a switching path (energies and Berry phases in r2SCAN+rVV10) predicts that GaO(OH) (R3m) has an ideal polarisation reversal field of 8.2 MV/cm.
r2SCAN meta-GGA gives PSr (P-62m) a largest principal effective mass of holes of 0.909 m_0, a VB1–VB2 splitting at the VBM of 0.00 eV and a complexity factor N_v*K* for electrons of 1.9.